Compound; Case; Theory; Remark; Peak retarding force on the recoiling fluorine atom [eV/Å]; Vertical rise Δz of F at maximum force [Å]; Trajectory angle to the surface normal upon detachment of the fluorine [deg]; Lateral kinetic energy of the F atom as it clears the surface [eV]; Kinetic energy Ek of the slab as the fluorine atom comes free of the surface [eV]; Largest substrate-atom displacement u_max at the instant the emitted F gets clear [Å]
fluorinated monoclinic HfO2(001), with 7.6 bridging F per nm²; recoil ejection of F from the surface, kick 25° from the outward normal at a random open azimuth to the F atom, which has 2 F-Hf bonds to the surface and is outermost, 1.06 nm² cell at 0 K, one trajectory after a recoil of 9.732 eV; r²SCAN molecular dynamics; the fragment may still share charge with the slab where its flight was stopped; 3.18; 0.81; 38; 1.12; 0.38; 0.34
Si(100)-(2×1):F with one F per dimer Si atom; recoil ejection of F from the surface, kick 50° from the outward normal at a random open azimuth to the F atom, which has 1 F-Si bond to the surface and is outermost, 1.18 nm² cell at 0 K, one trajectory after a recoil of 9.212 eV; r²SCAN molecular dynamics; -; 3.95; 0.39; 62; 2.09; 0.45; 0.58
initially bare TiN(100), then modified (added F: 2.8 per nm²); recoil ejection of F from the surface, kick along the outward normal to the F atom, which has 1 F-Ti bond to the surface and is outermost, 0.71 nm² cell at 0 K, one trajectory after a recoil of 6.479 eV; r²SCAN molecular dynamics; the fragment may still share charge with the slab where its flight was stopped; 3.23; 0.54; 0; 0.00; 0.31; 0.15
rearranged form of amorphous SiO2 with OH, then modified (added HF: 0.7 per nm²); recoil ejection of F from the surface, kick along the outward normal to the F atom, which has 1 F-Si bond to the surface and lies 1.47 Å below the highest atom, 1.45 nm² cell at 0 K, one trajectory after a recoil of 9.178 eV; r²SCAN molecular dynamics; a learned potential made the glass; 4.35; 0.62; 21; 0.25; 0.33; 0.45